DFT results

PBEsol+SOC gives tetragonal BaCaGa (I4mm) a computed bandgap energy of 0.0 eV.
PBEsol+DMFT gives Mn2NiPt9 (P-3m1) (+0.8% biaxial strain in the (0001) plane) a computed bandgap energy of 0.0 eV.
HSE12 predicts that HfV2SiC4 (P3m1) (on the lattice of HfCr2SiC4) has a computed bandgap energy of 0.0 eV.
r2SCAN meta-GGA gives tetragonal KNa2PO4 (I-42m) (using the KNa2AsO4 cell parameters) a computed bandgap energy of 4.7 eV.
DFT-LDA predicts that orthorhombic Ta4Pd5Pt (Cmmm) has a computed bandgap energy of 0.0 eV.
vdW-DF-cx gives InGaAt6 (C2) a computed bandgap energy of 0.6 eV.
HSE06 hybrid DFT gives CaBiBO4 (C2/m) a computed bandgap energy of 4.8 eV.
HSE06 hybrid DFT gives GeZr3C3Sn (Pmm2) a computed bandgap energy of 0.0 eV.
rVV10 predicts that tetragonal SrAuIn2Ge (I4mm) (+0.5% axial strain in the [110] direction) has a computed bandgap energy of 0.0 eV.
HISS+SOC gives monoclinic AgAl7 (C2/m) (using the CuAl7 cell parameters) a computed bandgap energy of 0.0 eV.
HSE06 hybrid DFT gives trigonal BaSi2 (biaxially strained by +1.5% in the (10-10) plane, cell otherwise fixed) a computed bandgap energy of 0.0 eV. As measured, unstrained BaSi2 (phase not stated) has a band gap of 1.3 eV (approximate value).
optPBE-vdW gives trigonal Ca2In2Se5 (P-3m1) (remark: doubtful: the gap is so narrow that the bands may be crossed or inverted) a computed bandgap energy of 0.1 eV.
DD-r²SCANH gives wolframite-type InNbO4 a computed bandgap energy of 5.4 eV.
LDA (VWN) gives monoclinic MgTlI3 (P21/m) a computed bandgap energy of 2.3 eV.
revM06 gives cubic AlN (F-43m) a computed bandgap energy of 6.4 eV. When it is measured, the band gap is 5.4 eV (zincblende, 298 K).
mBEEF predicts that monoclinic Ca2VAsO7 (Cm) (remark: doubtful: the cell isn't fully relaxed) has a computed bandgap energy of 3.9 eV.